DFT-PBEsol run on Ti2MoC2Si [P63mc], Al substituting for Ti (3-fold site), 1 in 16 finished: average DOS within approximately ±0.4 eV of the Fermi level = 0.351 states/eV per atom
DFT-PBEsol run on CaIr2SiGe [I4mm] finished: average DOS within approximately ±0.2 eV of the Fermi level = 0.281 states/eV per atom
r2SCAN+rVV10 run on Ba2CoB2O6 (100) [C2/m], 4.2-Å-thick slab (remark: not the ground state) finished: maximum site-projected spin moment = 2.594 μB
DFT-r2SCAN run on Ag2PdF4 [P21/c], (010) surface, 4.4 Å film finished: electron affinity = 5.06 eV
DFT-r2SCAN run on TaNbWMo (110) [P4mm], 11.3-Å-thick slab finished: average DOS within approximately ±0.2 eV of the Fermi level = 0.779 states/eV per atom
HSE12 run on Ru5Ir2Ni3 [P3m1], Mo_Ru (site 5 of 5), dopant: Mo, 20% finished: average DOS within approximately ±0.4 eV of the Fermi level = 0.412 states/eV per atom, spin polarization ratio near the Fermi energy = 0.25 %, net magnetic moment of the simulation cell (spin only) = 3.68 μB, maximum site-projected spin moment = 1.409 μB
r2SCAN+rVV10 run on Hf3Co6B3Si2Ge [Fmm2] finished: average volume per atom = 11.6 Å³/atom
r2SCAN+SOC run on KLiHgF6 [P312], He_i (q = 0), periodic cell with 27 atoms (remark: doubtful: the average over energy may be far from the value at the Fermi level itself, and can even change the other way) finished: average DOS within approximately ±0.4 eV of the Fermi level = 0.590 states/eV per atom
r2SCAN+SOC run on L12 TiAl3 [Pm-3m], Pb substituting for Ti, 1 in 8 finished: average DOS within approximately ±0.4 eV of the Fermi level = 0.516 states/eV per atom
PBEsol+DMFT run on RuCo3Ni3 [I4mm] finished: maximum PM-phase persistent d-shell moment = 1.180 μB, largest instantaneous d-shell magnetic moment = 1.706 μB, mass enhancement m*/m = 2.443
r2SCAN+SOC run on Ga3NAsSb (010) [Cm], 3.8-Å-thick slab finished: ionization potential = 5.46 eV
SOGGA run on Na2LiRh3S6 [R-3] finished: polycrystalline longitudinal elastic wave velocity vl = 5.247 km s⁻¹, S-wave velocity of the polycrystalline material = 2.873 km s⁻¹, Debye temperature (elastic) = 372.8 K
DFT-r2SCAN run on LiSbS (010) [P21/m], 15.2-Å-thick slab finished: average nearest-neighbour interatomic distance = 2.430 Å, slab thickness between the outermost nuclei = 13.24 Å, minimum atomic pair distance r_min = 2.388 Å
DFT (LDA) run on BaAg3In4 [P4/mmm], Cs_Ba, 1-in-4 replacement finished: average DOS within approximately ±0.4 eV of the Fermi level = 0.440 states/eV per atom
DFT-HSE06 run on InGa5BAs7 [R3m] finished: theoretical energy gap between occupied and unoccupied states = 0.017 eV
SevenNet-l3i5 (machine-learned potential) run on W2Co (101) [I4/mcm], 9.2-Å-thick slab finished: surface energy σ = 3.97 J/m²
optB86b-vdW run on LaNiGe3 [I4mm], Si_Ge (5-fold site), 1-in-15 replacement finished: average DOS within approximately ±0.4 eV of the Fermi level = 0.285 states/eV per atom
DFT-PBEsol run on Ta2AlC [R3m] finished: theoretical E_gap = 0.00 eV [experiment: Ta2AlC (211 MAX phase, P63/mmc): band gap 0 eV (a metal, no gap)]
DFT-r2SCAN run on TiNiGe [P-62m] finished: ΔHf = -0.67 eV per atom
DFT-PBEsol run on Ge3C2 [Imm2] finished: average volume per atom = 13.6 Å³/atom
r2SCAN+rVV10 run on L12 TaCo3 [Pm-3m], Mo_Ta, 1-in-8 replacement (remark: doubtful: it includes the strain energy of another functional's geometry) finished: substitution energy E_sub = 0.97 eV
DFT-PBEsol run on Ru4Ir4Ni (001) [I4/mmm], 3.8-Å-thick slab finished: average DOS within approximately ±0.2 eV of the Fermi level = 1.842 states/eV per atom
r2SCAN+rVV10 run on Rh3Ni4 [I4/mmm], (101) surface, 7.8 Å film finished: average DOS within approximately ±0.2 eV of the Fermi level = 1.019 states/eV per atom, spin polarization ratio near the Fermi energy = -49.58 %, maximum site-projected spin moment = 1.092 μB
DFT-HSE06 run on Hf2CoAu (100) [P21/m], 10.0-Å-thick slab finished: workfunction = 4.33 eV
HSE12s run on Au3Ag2In (11-20) [P-6m2], 7.4-Å-thick slab finished: workfunction = 4.42 eV
DFT-PBEsol run on BaPt2P [I41/amd], Pt_P (q = 0), periodic cell with 32 atoms finished: average DOS within approximately ±0.4 eV of the Fermi level = 0.350 states/eV per atom
rev-vdW-DF2 run on ordered Mo0.25W0.75Te2 [Pm] finished: average DOS within approximately ±0.4 eV of the Fermi level = 0.283 states/eV per atom
DFT-PBEsol run on Mn2PtGe [P4/mmm], Si substituting for Ge, 1 in 8 finished: substitution energy E_sub = -0.60 eV
LMBJ run on Cu3NbSeTe3 [R3m] finished: theoretical largest energy gap near the Fermi level = 1.024 eV, theoretical energy gap between occupied and unoccupied states = 1.024 eV
DFT-HSE06 run on ordered Ta2Ge0.5Si0.5 [P4/mcc] (remark: doubtful: it includes the strain energy of another functional's geometry) finished: ΔHf = -0.54 eV per atom
HSEsol run on La2PbI2 [R-3m], two-dimensional structure, 2 ML finished: theoretical min. direct gap = 0.781 eV
DFT-PBEsol run on CeCoGeH [P4/nmm], (100) surface, 9.9 Å film finished: surface energy σ = 1.50 J/m²